ordered Hf1.5Zr1.5Ru2Ir (P4/mmm, No. 123), 1 + 1 superlattice; SevenNet-0 (machine-learned potential); bulk modulus: 192 GPa
NiPt4Fe3 (I4/mmm, No. 139); EAM (force field); bulk modulus: 212 GPa
ordered Ba0.5Sr0.5O2 (C2/m, No. 12), 1 + 1 superlattice; MACE-MPA-0 (machine-learned potential); bulk modulus: 81 GPa
MnFeCo (Cmmm), 1 + 1 superlattice; MEAM (force field); bulk modulus: 183 GPa
ordered HfCuSn0.5Si0.5P (P-4m2, No. 115); PET-MAD-S 1.6 (machine-learned potential); bulk modulus: 130 GPa
Mo2SiP (Pmc21, No. 26), 1 + 1 superlattice; PET-OMAD-S (machine-learned potential); bulk modulus: 202 GPa
ordered K0.5Na0.5CdBi (P-3m1, No. 164); PET-OMAD-S (machine-learned potential); bulk modulus: 20 GPa
MgP2 (I4122); DFT (r2SCAN); bulk modulus: 50 GPa
Zr6CN2 (P-31m, No. 162); MACE-MPA-0 (machine-learned potential); bulk modulus: 132 GPa
Pd2CoFe3 (P2/m, No. 10); EAM (force field); bulk modulus: 163 GPa
wurtzite GaN (P63mc); vdW-DF-cx; bulk modulus: 185 GPa; vs experimental value: bulk modulus 210 GPa (wurtzite, 300 K, adiabatic, from the measured elastic constants)
CoRhMo2 (P4/mmm, No. 123); SevenNet-l3i5 (machine-learned potential); bulk modulus: 255 GPa
Os8AlGa (P4/n), 2 + 2 superlattice; PET-MAD-S 1.6 (machine-learned potential); bulk modulus: 321 GPa
CoVSiGe (P21/m, No. 11), 2 + 2 superlattice; PET-OMat-S (machine-learned potential); bulk modulus: 154 GPa
ordered YNiCuZn0.5Cd0.5 (Pc, No. 7), 2 + 2 superlattice; SevenNet-0 (machine-learned potential); bulk modulus: 76 GPa
YNi2SiGe (P4/nmm), 1 + 1 superlattice; MACE-MPA-0 (machine-learned potential); bulk modulus: 121 GPa